Computed values

Sr2RuSnO6 (C2/m)
functional: PBEsol
magnetic moment: 0.2 μB per atom

hexagonal In2VCS (No. 187)
functional: PBE
magnetic moment: 0.2 μB per atom

trigonal MnPtTe2 (No. 164), +1.5% [11-20] uniaxial strain, lateral dimensions fixed
functional: PBE
magnetic moment: 0.0 μB per atom

CuAlCr4S8 (F-43m)
functional: TASK
magnetic moment: 0.9 μB per atom

Na4CuPdF8 (P-1), +2.4% biaxial strain in the (001) plane
functional: PBEsol+U
magnetic moment: 0.1 μB per atom

CoZn (P-6m2), +2.25% biaxial strain in the (0001) plane
functional: WC
magnetic moment: 0.6 μB per atom

rhombohedral V2IrNiSi2 (No. 160), keeping the V2CoNiSi2 lattice
functional: SCAN
magnetic moment: 0.2 μB per atom

NiW (R-3m), on the lattice of NiFe
functional: MS2
magnetic moment: 0.0 μB per atom